Calculated properties

1. Si dangling bond (Si₂Ge back-bonds) near the interface of HfO$_2$/SiO$_2$ with Si$_{0.75}$Ge$_{0.25}$(001) strained to the Si lattice, 0.4 Å into the Si0.75Ge0.25 from interface 1, the upper (001) face of Si0.75Ge0.25 against SiO2, total charge 0, reaction: Si-H + H′2 → Si-H′ + HH′: RPBE (remark: one path at one site in one model; more than one step, with one saddle converged; the same calculation in HSE06 missed its lab check) energy of the transition state relative to the neutral passivated site alone and H2 in the gas 2.61 eV